At the HSE06@PBE level, a V_Ge⁰ center in GeSi2O6 [C2, #5] (36-site supercell) shows a computed largest E_g near the Fermi energy of 3.703 eV, a computed energy separation between the highest filled and lowest empty states of 1.062 eV, a total magnetization of the cell of 4 μ_B and a largest local spin magnetic moment μ_spin of 0.535 μ_B. According to PBE, the (10-10) surface of wurtzite CdS [P63mc] (10.9 Å film) has an EA of 4.5 eV. As measured, CdS (P63mc) has an electron affinity of 4.5 eV. According to HSE06, a P_S center in ordered Cs0.5Li1.5S [P-3m1, #164] (1 in every 12 substituted) (remark: doubtful) has a computed largest E_g near the Fermi energy of 1.358 eV. At the PBEsol level, a nanosheet of Zn3Si2GeS9 (remark: doubtful: the cell and its end members may not have kept one structure) shows an enthalpy of mixing from the two-dimensional end members ZnSiS3 and ZnGeS3 of the same structure type of -22.63 meV/atom. According to PBE+D3, a Si_Al center in rhombohedral AlF3 (1 in every 8 substituted) (remark: doubtful: it includes the strain energy of another functional's geometry) has a ΔE_sub of 5.8 eV. According to PBE, a (110) slab of ZrTi2N3 [I4/mmm, #139] (film thickness 4.4 Å) has a specific surface energy of 1.3 J/m². According to r2SCAN, a (111) slab of Pd [Fm-3m, #225] (film thickness 11.2 Å) (remark: doubtful: it includes the strain energy of another functional's geometry) has a specific surface energy of 1.5 J/m². As measured, Pd (fcc, Fm-3m) has a mean surface energy of 2.1 J/m². According to PBEsol, a (100) slab of alpha-CdSO4 (film thickness 6.5 Å) has a mean distance to the closest neighbouring atom of 1.606 Å, a z_max − z_min of the slab's atomic positions of 5.617 Å and a minimum distance between any two atoms of 1.471 Å. At the PBE level, a V_N⁰ center (next to 4 Hf and 2 Ti) in HfTiN [Cmmm, #65] (24-site supercell) shows an average outward movement of the atoms coordinating the defect site of 0.025 Å and a largest atomic shift in the host crystal of 0.053 Å. At the WC level, a nanosheet of HfTiS2Se2 [P2/m, #10] (3-layer stack) shows a density of electronic states g(E) within roughly 0.2 eV on either side of the Fermi level of 0.115 states/eV per atom. According to PBE, a (001) slab of eta-AuSn4 [Ccce, #68] (film thickness 10.0 Å) has a computed E_g of 0.0 eV. According to LDA, a (10-10) slab of ZrN [P63/mmc, #194] (film thickness 11.1 Å) (remark: doubtful: it includes the strain energy of another functional's geometry) has a specific surface energy of 2.6 J/m². According to LDA, a (111) slab of antifluorite Mg2Ge (film thickness 11.1 Å) has a computed E_g of 0.5 eV. In the lab, bulk Mg2Ge (Fm-3m) shows a band gap of 0.53 eV (300 K, indirect). At the mBJ level, V substituting for Ti in MgTiN2 [Pnma] (25% V) shows a total magnetization of the cell of 1 μ_B and a largest local spin magnetic moment μ_spin of 0.794 μ_B. At the r²SCAN+D3(BJ)-ATM level, a (100) slab of TiIrO4 [Cmmm, #65] (film thickness 6.4 Å) shows a density of electronic states g(E) within roughly 0.2 eV on either side of the Fermi level of 0.480 states/eV per atom. According to PBE, N substituting for O (6-fold site) in hexagonal La2O3 [P-3m1] (under +1% of biaxial strain in the (0001) plane, 1 in 18) has a unit-cell edge length a of 3.977 Å, a c lattice constant of 6.135 Å, a ⟨d⟩ from the doped site to its 6 NNs of 2.782 Å and a relative change in mean atomic volume of 0.439 %.